First-principles data

TaHf4Se10 (C2/m) by r2SCAN+D3(BJ) → electronic density of states near the Fermi level (within about 0.4 eV) 0.262 states/eV per atom
Bi2Sr2O5 (P21/c), Cd replacing Bi, 1/8 substitution by HSE06 (remark: doubtful: a missing or small moment may come from starting with too little spin, or none) → computed largest gap near E_F 2.812 eV, computed energy separation between the highest filled and lowest empty states 0.000 eV